Computed values

Ir in place of one Si atom 2.8 Å below the Si/Ti-terminated C54-TiSi2(131) surface (axes a < b < c, Ir relaxes off the site) was studied in r²SCAN+rVV10 on rescaled rev-vdW-DF2 geometries (remark: the same calculation in rev-vdW-DF2 missed its lab check on pure metals), where its substitution energy of Ir for Si relative to bulk Ir and bulk Si equals 0.30 eV and its seg. energy (ref. like site at depth 4.6 Å, negative favors this site) equals -0.73 eV.

Pt on Ta's site in amorphous Ru50Ta50 (mean over sites) was studied in PBEsol on r²SCAN geometries (remark: not checked against measurements; a learned potential made the glass; only 2 sites gave a value), where its substitution energy relative to bulk Pt and bulk Ta equals -0.32 eV.

Within RPBE on rescaled rev-vdW-DF2 geometries, substitutional H on one Si site 1.9 Å below the Si-terminated TaSi2(10-12) surface (side-of-vacancy site for H, vacancy formation energy included) (remark: the same calculation in rev-vdW-DF2 missed its lab check on pure metals; metastable, as a structure with a displaced host atom lies over 1 eV lower) is found to have an E_f(H_Si) with μ_H = ½ E(H2, g) and μ_Si from bulk Si of 2.55 eV and a seg. energy (ref. like site at depth 4.2 Å, negative favors this site) of 0.12 eV.

Within RPBE on r²SCAN geometries, substitutional beryllium on an tantalum site in a-TaB2 (mean value over the sites sampled) (remark: not checked against measurements; a learned potential made the glass) is found to have a substitution energy relative to bulk Be and bulk Ta of 1.78 eV.

Within RPBE on rescaled rev-vdW-DF2 geometries, the Pd_Ti defect 3.1 Å beneath the Si/Ti-terminated (210) surface of TiSi (in the b < c < a setting) (remark: the same calculation in rev-vdW-DF2 missed its lab check on pure metals) is found to have a substitution energy of Pd for Ti relative to bulk Pd and bulk Ti of 1.51 eV and a seg. energy (ref. like site at depth 5.1 Å, negative favors this site) of -0.14 eV.

substitutional niobium on an tantalum site in a-TaB2 (mean value over the sites sampled) was studied in r2SCAN meta-GGA (remark: not checked against measurements; a learned potential made the glass), where its substitution energy relative to bulk Nb and bulk Ta equals -0.12 eV.

Within r²SCAN+rVV10 on rescaled rev-vdW-DF2 geometries, the TiN(100) surface with one Ti atom 0.2 Å below it replaced by Zn (remark: the same calculation in rev-vdW-DF2 missed its lab check on pure metals; run without spin, though it may be magnetic) is found to have a substitution energy of Zn for Ti relative to bulk Zn and bulk Ti of 3.52 eV and a seg. energy (ref. like site at depth 4.2 Å, negative favors this site) of -0.47 eV.

Within rev-vdW-DF2, Rh in place of one Si atom 2.1 Å below the Ru/Si-terminated CsCl-type RuSi(110) surface (remark: this method missed its lab check on pure metals) is found to have a substitution energy of Rh for Si relative to bulk Rh and bulk Si of 1.95 eV and a seg. energy (ref. like site at depth 4.2 Å, negative favors this site) of -0.21 eV.